Simulation summary

Within r2SCAN, an In atom (bonded to 6 O; 2.28 Å from the defect) at an O vacancy (charge +2; the missing O was bonded to 1 In and 3 Zn; nearest metals Zn at 2.0 Å, Zn at 2.1 Å, In at 2.3 Å, Zn at 2.6 Å and In at 3.2 Å) in amorphous InGaZnO4 (remark: such values missed their lab check, which had only other elements; a learned potential made the glass) is found to have a ¹¹⁵In NQCC (C_Q) of 309 MHz and a quadrupole asymmetry parameter η of 0.11.